DFT results

SiO$_{2}$-covered 4H-SiC(1$\bar{1}$00), O atom (bonded to 1 H at 0.96 Å and 1 Si at 1.64 Å with an angle of 114°; bonded to the added H; 1.7 Å into the amorphous SiO2 from the interface) at interstitial H (charge 0; spin moment 1 μB; 1.8 Å into the amorphous SiO2 from the interface) in a stack by PBEsol ΔSCF on HSE06 geometries (remark: atoms' shifts narrowly missed their lab check; one small model of the interface; the mean of any spin-split line; its carriers may lie in a trap of the stack's own; the H stays a proton, with its electrons on the stack's own atoms) → O 1s CLS vs. mean BE inside defect-free a-SiO$_{2}$ -0.50 eV
a-Al$_{2}$O$_{3}$/a-InGaZn$_{4}$O$_{7}$ stack, O atom (bonded to 1 Al at 1.79 Å, 2 Zn at 1.93 to 1.97 Å and 1 Mg at 2.17 Å; bonded to the added Mg; 0.5 Å into the amorphous InGaZn4O7 from the interface) at Mg on Zn's site with added H (charge +1; 2.2 Å into the amorphous InGaZn4O7 from the interface) in a stack by PBEsol ΔSCF on HSE06 geometries (remark: atoms' shifts narrowly missed their lab check; one small model of the interface) → O 1s CLS vs. the same atom with the defect absent 0.42 eV, O 1s binding-energy shift excluding final-state screening, vs. the same atom with no defect 0.27 eV, final-state (screening) contribution to the O 1s binding energy shift relative to the same atom in the defect-free structure 0.15 eV
m-hafnium oxide, complex formed by a C atom occupying an O lattice site and an Y atom occupying a Hf lattice site, charge +3, on the O site with 3 Hf at 2.04 to 2.14 Å, atom: O with 1 C at 1.29 Å, 1 Hf at 2.16 Å and 1 Y at 2.35 Å, 1.3 Å from the defect by PBEsol ΔSCF on r²SCAN geometries (remark: such values missed their lab check) → O 1s binding energy shift with respect to the corresponding site in the pristine bulk 3.34 eV, O 1s XPS chemical shift vs. the mean of all oxygen sites in the defect-free crystal 3.10 eV
amorphous Al$_{2}$O$_{3}$/monolayer MoS$_{2}$ stack, O atom (bonded to 2 Al at 1.72 to 1.74 Å with an angle of 119°; 3.1 Å from the defect's centre; 1.6 Å into the amorphous Al2O3 from the interface) at an O dangling bond (backed by two Al) (charge -1; 1.1 Å into the amorphous Al2O3 from the interface) in a stack by r²SCAN ΔSCF on HSE06+D3(BJ) geometries (remark: atoms' shifts narrowly missed their lab check; one small model of the interface; includes a wider rearrangement of the stack) → O 1s CLS vs. mean BE inside defect-free a-Al$_{2}$O$_{3}$ -2.00 eV
Al$_{2}$O$_{3}$ film on the Ga-terminated GaAs(001) substrate, O atom (bonded to 1 Al at 1.81 Å and 2 Ga at 1.91 Å; 1.9 Å from the defect's centre; 0.3 Å into the amorphous Al2O3 from the interface) at a Ga dangling bond (backed by two As and one O) (charge 0; spin moment 1 μB; 0.5 Å into the GaAs from the interface) in a stack by r²SCAN ΔSCF on HSE06 geometries (remark: atoms' shifts narrowly missed their lab check; one small model of the interface; the mean of any spin-split line) → O 1s CLS vs. the same atom with the defect absent -0.19 eV
a-Al$_{2}$O$_{3}$/a-InGaZnO$_{4}$ stack, O atom (bonded to 2 Ga at 1.83 to 1.87 Å and 1 Zn at 2.04 Å; 2.1 Å from the defect's centre; 2.2 Å into the amorphous InGaZnO4 from the interface) at an O vacancy (charge +2; 3.9 Å into the amorphous InGaZnO4 from the interface) in a stack by PBEsol ΔSCF on HSE06 geometries (remark: atoms' shifts narrowly missed their lab check; one small model of the interface; includes a wider rearrangement of the stack; an unsure alignment) → O 1s CLS vs. the same atom with the defect absent 0.82 eV, O 1s binding-energy shift excluding final-state screening, vs. the same atom with no defect 0.80 eV, final-state (screening) contribution to the O 1s binding energy shift relative to the same atom in the defect-free structure 0.02 eV
InGaZnO$_{4}$ in the amorphous state, O atom (neighbours Ga at 1.87 Å (which has 4 O), Zn at 1.95 Å (4 O), Zn at 2.24 Å (5 O), In at 2.26 Å (6 O); 2.58 Å from the defect) at an O vacancy (charge +2; the missing O was bonded to 1 In, 1 Ga and 2 Zn; nearest metals Zn at 2.2 Å, Zn at 2.4 Å, Ga at 2.5 Å, In at 2.6 Å and Ga at 3.5 Å) by r²SCAN ΔSCF (remark: not checked against measurements; a learned potential made the glass; without the cell's charged background, about 0.2 eV higher per unit of positive charge) → oxygen 1s core-level binding energy minus its mean value in the film without defects 0.47 eV
amorphous In-Zn oxide (In:Zn = 1:1), O atom (neighbours Zn at 1.97 Å (which has 4 O), In at 2.07 Å (6 O), Zn at 2.08 Å (4 O), In at 2.31 Å (6 O)), defect-free, quenched sample 5 by r²SCAN ΔSCF (remark: not checked against measurements; a learned potential made the glass) → oxygen 1s core-level binding energy minus its mean value in the film without defects -0.03 eV
pristine Al(111), O atom (in CO; bonded to C) of the adsorbed product of the step CoCp(CO)2 → Co(C5H5)(CO)* + CO*, surface concentration Γ = 0.91 nm⁻² by r²SCAN ΔSCF on r²SCAN+rVV10 geometries (remark: not checked against measurements; the product may have lower forms) → ΔE$_{B}$(O 1s) + Φ(adsorbate-free surface), relative to gaseous (C5H5)Co(CO)2, O bonded to C -2.32 eV, initial-state part of the O 1s shift (relative to O bonded to C in gaseous CoCp(CO)2, after adding the adsorbate-free surface's work function) 0.98 eV, final-state (screening) part of the O 1s shift (relative to O bonded to C in gaseous CoCp(CO)2, after adding the adsorbate-free surface's work function) -3.30 eV
SiO$_{2}$/strained-Si$_{0.75}$Ge$_{0.25}$(001) (in-plane lattice constant of Si), O atom (bonded to 2 Si at 1.59 to 1.70 Å with an angle of 163°; 2.4 Å from the defect's centre; 0.4 Å into the Si0.75Ge0.25 from the interface) at a Ge vacancy (charge -1; spin moment 1 μB; 2.1 Å into the Si0.75Ge0.25 from the interface) in a stack by r²SCAN ΔSCF on HSE06 geometries (remark: atoms' shifts narrowly missed their lab check; one small model of the interface; the alloy is an ordered stand-in; the mean of any spin-split line; includes this model's interface dipole) → O 1s CLS vs. mean BE inside defect-free a-SiO$_{2}$ -2.14 eV
a-In–Ga–Zn–O with cation ratio In:Ga:Zn = 10:1:1, O atom (of a hydroxyl; neighbours In at 2.13 Å (which has 5 O), In at 2.16 Å (6 O); H at 0.986 Å; 0.99 Å from the defect) at interstitial H (charge -1; as a hydroxyl; nearest metals In at 2.4 Å, In at 2.5 Å, In at 2.7 Å, In at 2.9 Å and Ga at 3.2 Å) by HSE06 ΔSCF on r²SCAN geometries (remark: a learned potential made the glass; it may ionize in a larger cell; metals trap two of the electrons, and in HSE06 such forms are almost never as stable as charge +1; includes a lasting rearrangement of the glass; without the cell's charged background, about 0.2 eV higher per unit of positive charge) → oxygen 1s core-level binding energy minus its mean value in the film without defects 0.90 eV
amorphous Al2O3 between TaN(001) electrodes with 4.8 more O per nm², O atom (bonded to 3 Al at 1.79 to 1.97 Å; 2.6 Å from the defect's centre; 3.8 Å into the amorphous Al2O3 from the electrode's outer plane) at F on O's site (2.1 Å into the amorphous Al2O3 from the electrode's outer plane) in a stack by r²SCAN ΔSCF (remark: atoms' shifts narrowly missed their lab check; one small model of the interface; the stack has a lower, rebuilt form; the shift's zero is unsure by a few tenths of an eV) → ΔE$_{B}$(O 1s) relative to the mean E$_{B}$ 3 to 5.5 Å from the metal in amorphous Al$_{2}$O$_{3}$ without the defect -0.06 eV
a-In–Ga–Zn–O with cation ratio In:Ga:Zn = 2:1:1, O atom (neighbours Zn at 1.96 Å (which has 4 O), In at 2.12 Å (6 O), In at 2.22 Å (6 O), In at 2.32 Å (5 O); 2.15 Å from the defect) at an O vacancy (charge 0; the missing O was bonded to 3 In and 1 Zn; nearest metals In at 1.8 Å, Zn at 2.1 Å, In at 2.3 Å, In at 2.3 Å and Ga at 3.3 Å) by r²SCAN ΔSCF (remark: not checked against measurements; a learned potential made the glass) → oxygen 1s core-level binding energy minus its mean value in the film without defects -0.43 eV
amorphous In-Ga oxide (In:Ga = 1:2), O atom (neighbours In at 2.10 Å (which has 5 O), In at 2.15 Å (5 O), In at 2.16 Å (6 O); 2.56 Å from the defect) at interstitial H (charge -1; as H on metal; nearest metals In at 1.8 Å, Ga at 2.3 Å, Ga at 2.5 Å, In at 3.0 Å and In at 3.1 Å) by HSE06 ΔSCF on r²SCAN geometries (remark: not checked against measurements; a learned potential made the glass; usually not the lowest form at this charge; without the cell's charged background, about 0.2 eV higher per unit of positive charge) → oxygen 1s core-level binding energy minus its mean value in the film without defects -1.24 eV
amorphous In-Ga-Zn oxide (In:Ga:Zn = 2:3:1), O atom (neighbours Ga at 1.84 Å (which has 4 O), In at 2.02 Å (4 O), In at 2.08 Å (5 O); 2.44 Å from the defect) at an O vacancy holding one H (charge +1; as H on metal; the missing O was bonded to 3 In and 1 Ga; nearest metals In at 2.3 Å, In at 2.4 Å, Ga at 2.4 Å, In at 2.5 Å and Ga at 2.8 Å) by r²SCAN ΔSCF (remark: not checked against measurements; a learned potential made the glass; without the cell's charged background, about 0.2 eV higher per unit of positive charge) → oxygen 1s core-level binding energy minus its mean value in the film without defects 0.52 eV
a-InGaO (In:Ga = 1:1), hydroxyl's O at interstitial H (charge +1) by LAK ΔSCF on r²SCAN geometries (remark: a learned potential made the glass; without the cell's charged background, about 0.2 eV higher per unit of positive charge; some sites include a lasting rearrangement of the glass) → O 1s core-level binding energy shift relative to the O average in the defect-free film, averaged over the 9 sites bonded to 1 In and 1 Ga 1.37 eV
amorphous ZrO2 on amorphous Al2O3, O atom (bonded to 3 Zr at 2.07 to 2.23 Å; 3.2 Å from the defect's centre; 5.9 Å into the amorphous ZrO2 from the other interface) at an O vacancy (charge 0; 5.7 Å into the amorphous ZrO2 from the interface) in a stack by HSE06 ΔSCF (remark: atoms' shifts narrowly missed their lab check; one small model of the interface; includes a wider rearrangement of the stack) → O 1s CLS vs. mean BE inside defect-free a-ZrO$_{2}$ -0.07 eV
a-GaZnO (Ga:Zn = 2:1), O atom (neighbours Ga at 1.83 Å (which has 5 O), Ga at 1.92 Å (4 O), Zn at 1.99 Å (5 O); 2.48 Å from the defect) at interstitial H (charge -1; as H on metal; nearest metals Ga at 1.7 Å, Ga at 1.8 Å, Zn at 2.7 Å, Zn at 3.0 Å and Ga at 3.1 Å) by r²SCAN ΔSCF (remark: not checked against measurements; a learned potential made the glass; usually not the lowest form at this charge; without the cell's charged background, about 0.2 eV higher per unit of positive charge) → oxygen 1s core-level binding energy minus its mean value in the film without defects -0.81 eV
Al$_{0.25}$Ga$_{0.75}$N(0001) with an overlayer of Al$_{2}$O$_{3}$, O atom (bonded to 3 Al at 1.74 to 1.84 Å; 3.3 Å from the defect's centre; 1.4 Å into the amorphous Al2O3 from the interface at the N face (000-1) of Al0.25Ga0.75N) at an N dangling bond (backed by two Ga and one Al) with O in place of the N (charge 0; 1.2 Å into the Al0.25Ga0.75N from the interface at the N face (000-1) of Al0.25Ga0.75N) in a stack by HSE06 ΔSCF (remark: atoms' shifts narrowly missed their lab check; one small model of the interface; the glass has partly ordered) → O 1s CLS vs. mean BE inside defect-free a-Al$_{2}$O$_{3}$ 0.17 eV
Ga$_{2}$O$_{3}$ in the amorphous state, O atom (neighbours Ga at 1.85 Å (which has 4 O), Ga at 1.89 Å (4 O), Ga at 2.07 Å (5 O); 2.68 Å from the defect) at interstitial H (charge -1; as H on metal; nearest metals Ga at 1.6 Å, Ga at 2.3 Å, Ga at 3.0 Å, Ga at 3.1 Å and Ga at 3.2 Å) by HSE06 ΔSCF on r²SCAN geometries (remark: not checked against measurements; a learned potential made the glass; usually not the lowest form at this charge; without the cell's charged background, about 0.2 eV higher per unit of positive charge) → oxygen 1s core-level binding energy minus its mean value in the film without defects -0.30 eV
MIM structure with a monoclinic HfO$_{2}$(010) dielectric and TiN(001) electrodes, O atom (bonded to 3 Hf at 1.97 to 2.78 Å; 3.0 Å from the defect's centre; 4.5 Å into the monoclinic HfO2(010) from the electrode's outer plane) at interstitial O (4.1 Å into the monoclinic HfO2(010) from the electrode's outer plane) in a stack by LAK ΔSCF on r²SCAN geometries (remark: atoms' shifts narrowly missed their lab check; one small model of the interface; the stack has a lower, rebuilt form; includes a wider rearrangement of the stack; atoms move off their sites; the shift's zero is unsure by a few tenths of an eV) → oxygen 1s core-electron binding energy relative to its average between 3 and 5.5 Å from the metal in defect-free monoclinic HfO$_{2}$(010) -0.63 eV
HfO2 on Si(001), O atom (bonded to 3 Hf at 2.01 to 2.25 Å; 0.4 Å from the defect's centre; 5.1 Å into the amorphous HfO2 from the interface) at an O vacancy (charge +2; 5.3 Å into the amorphous HfO2 from the interface) in a stack by HSE06 ΔSCF (remark: atoms' shifts narrowly missed their lab check; one small model of the interface; includes a wider rearrangement of the stack; atoms move off their sites; the defect has rebonded away from its first site; not converged with the cell's size) → O 1s CLS vs. the same atom with the defect absent 0.71 eV
amorphous In-Ga-Zn oxide (In:Ga:Zn = 2:1:2), O atom (neighbours Ga at 1.95 Å (which has 5 O), Zn at 1.96 Å (4 O), Zn at 2.00 Å (4 O), In at 2.10 Å (4 O)), defect-free, quenched sample 7 by r²SCAN ΔSCF (remark: not checked against measurements; a learned potential made the glass) → oxygen 1s core-level binding energy minus its mean value in the film without defects 0.58 eV
amorphous Ga-Zn oxide (Ga:Zn = 5:1), O atom (neighbours Ga at 1.82 Å (which has 4 O), Ga at 1.85 Å (3 O), Ga at 1.86 Å (5 O); 2.46 Å from the defect) at an O vacancy holding one H (charge -1; as H on metal; the missing O was bonded to 3 Ga; nearest metals Ga at 1.5 Å, Ga at 1.5 Å, Ga at 1.8 Å, Ga at 3.3 Å and Ga at 3.5 Å) by r²SCAN ΔSCF (remark: not checked against measurements; a learned potential made the glass; metals trap two of the electrons; without the cell's charged background, about 0.2 eV higher per unit of positive charge) → oxygen 1s core-level binding energy minus its mean value in the film without defects -0.09 eV